Formula; Symmetry; System; Theory; Remark; Result; lab value
ordered K0.5Li1.5Al2Se3; C2/m; -; r2SCAN+rVV10; -; average volume per atom 23 A^3/atom; -
fergusonite-type neodymium tantalate; -; -; DFT-HSE06; 4f levels left out; theoretical VBM–CBM gap 5.7 eV; -
HfTlRbSe3; P21/m; -; r2SCAN+rVV10; -; net magnetic moment μ 0.0 μ_B/atom; -
Sc6Ru5In; Immm; -; DFT-r2SCAN; -; average volume per atom 17 A^3/atom; -
ordered CuInTe1.5S0.5; C2; -; HSE06+D3; -; theoretical VBM–CBM gap 1.2 eV; -
Hg2GeTe4; I-4; -; DFT-r2SCAN; -; net magnetic moment μ 0.0 μ_B/atom; -
clinopyroxene CoCaSi2O6; -; Vac_O (q = 0), O-rich regime; r2SCAN+U; -; energy of formation 5.9 eV; -
TaZr2C2; C2/c; Hf as a dilute alloying solute; DFT-r2SCAN; -; "enthalpy of solution of Hf -0.29 eV; solution energy of Hf at the solubility limit 0.05 eV; ΔV_rel(Hf) -1.0 Å³"; -
olivine-type lithium zinc bromide; -; -; G0W0 from r2SCAN (with r2SCAN's spin-orbit coupling added); -; "theoretical Eg^dir (G0W0+SOC) 6.31 eV; theoretical Eg,dir − Eg (G0W0+SOC) 0.00 eV"; -
(101)-oriented Be2ZnS3 surface; Cc; -; DFT-r2SCAN; -; γ_surf 0.6 J/m²; -
TiNbN2; Pmmn; -; DFT-r2SCAN; -; average volume per atom 10 A^3/atom; -
Bi2Fe; I4/mcm; -; DFT-r2SCAN; -; net magnetic moment μ 0.0 μ_B/atom; -
Ni5Li3O10; P1; -; r2SCAN+U; -; theoretical minimum direct band gap 0.71 eV; -
1T-vanadium diselenide; -; -; r2SCAN+rVV10; the magnetic order is undecided; "maximum local magnetic moment 1.23 μB; magnetization 0.20 T; magnitude of the spin polarisation of the Fermi-level density of states 83 %; min(E_non-FM) − EFM 3 meV per magnetic atom"; -
AlCo4Fe; C2/m; -; r2SCAN+rVV10; -; "ρ 7.79 g/cm³; ΔE vs. competing phases 60 meV atom⁻¹; cohesive energy Ec 4.97 eV atom⁻¹; DOS at EF 0.73 per eV per atom"; -
Ca3N2; Ia-3; -; DFT-r2SCAN; -; formation energy from the elements -1.0 eV atom⁻¹; formation enthalpy = -103.2 kcal/mol, or -0.895 eV/atom
(110)-oriented Zn2PtTi surface; F-43m; -; DFT-r2SCAN; -; γ_surf 1.7 J/m²; -
NiTc2U; I4/mmm; spin-unpolarized; DFT-r2SCAN; -; average volume per atom 15 A^3/atom; -
CaSi7P10; P1; -; DD-r2SCANH; -; theoretical VBM–CBM gap 1.7 eV; -
Ta3ZrN6; P21/m; -; DFT-r2SCAN; -; "surface energy of the easiest face's energetically favored termination at the upper limit of the N chemical potential 1.13 J/m²; work function of the most stable termination of the lowest-energy surface in the N-rich limit 4.69 eV"; -
Sc6Mg2C; Fm-3m; (100) surface; DFT-PBEsol; -; γ_surf 1.2 J/m²; -
Ca3Ni2Ge7; Cmmm; -; DFT-r2SCAN; -; "elastic shear modulus 36 GPa; E-modulus 94 GPa"; -
Ga5Ti2Zr; I4/mmm; -; DFT-r2SCAN; -; formation energy from the elements -0.5 eV atom⁻¹; -
PdNb2Ta; Cmmm; -; DFT-r2SCAN; -; net magnetic moment μ 0.0 μ_B/atom; -
La2AsI2; P-3m1; -; vdW-DF3-opt2; -; net magnetic moment μ 0.0 μ_B/atom; -
CuLi2Sb; F-43m; -; r2SCAN+rVV10; -; net magnetic moment μ 0.0 μ_B/atom; -
(110)-oriented α-molybdenum disilicide surface; -; sites: 1; RPA, on RPBE's structures; -; "E_ads(C) from the RPA 1.46 eV; E_ads(O) from the RPA -0.88 eV; RPA adsorption energy difference ΔE_C* − ΔE_O* 2.35 eV"; -
Pt2CsSe3; R-3m; -; DD-r2SCANH with spin-orbit coupling; -; minimum direct energy gap less the fundamental gap with the dielectric-dependent hybrid DD-r²SCANH 0.00 eV; -
Bi2Ge3O9; P63/m; P_O; the study of a defect (r2SCAN, along one configuration coordinate); -; "full width at half-maximum (FWHM) of the defect-related PL band at 300 K 0.52 eV; Huang-Rhys factor of the defect 12.1"; -
SnCdCu2Te2Se2; Fmm2; Cd_Cu; a hydrogen-like model (on r2SCAN+rVV10's band mass); a hydrogen-like estimate; "donor ionisation energy EC − ED calculated with HSE06 0.01 eV; HSE06-calculated depth ΔE of the deepest defect level from the closer of Ec and Ev 0.01 eV"; -
Sc6Sn2O; P-3m1; -; r2SCAN+rVV10; the magnetic order is undecided; "maximum local magnetic moment 0.35 μB; magnetization 0.31 T; magnitude of the spin polarisation of the Fermi-level density of states 4 %; min(E_non-FM) − EFM 2 meV per magnetic atom"; -
ZrScN2; P4/mmm; -; DFT-r2SCAN; -; "particle elongation (Gibbs–Wulff construction) 1.04; flatness of the crystal's equilibrium form 1; average surface energy of the equilibrium crystal shape 1.516 J/m²; E_f of a 5 nm nanoparticle -1.941 eV atom⁻¹; equilibrium crystal shape (ECS) sphericity Ψ 0.81"; -